Calculated properties

Cu2ZnSnSSe3 (Cm, monoclinic) (+1% (001) biaxial strain) was studied in PBE+D3, where its cell volume per atom equals 22.6 Å³ per atom.
Within GGA-PBEsol, Cu6Al5 (C2/c) (+3% biaxial strain in the (001) plane) is found to have a cell volume per atom of 14.5 Å³ per atom.
Within rSCAN, Sn4GeSi3 (Pmm2, orthorhombic) is found to have a cell volume per atom of 27.6 Å³ per atom.
Within MACE-MPA-0 (machine-learned potential), Ba2BiTaO6 (P21/c) is found to have a cell volume per atom of 16.2 Å³ per atom.